At the GAM level, zinc substituting for aluminum (Zn_Al) (6-fold site) in intermetallic Y3Ag2Al7 (C2/m) (site fraction 1/21) shows an average DOS within approximately ±0.4 eV of the Fermi level of 0.396 states/eV per atom.